crystal, symmetry, method, remark, highest-frequency Γ mode without LO–TO splitting [cm-1]
Ba2MgAu, #123, PET-OMat-S (machine-learned potential), without LO-TO splitting, 142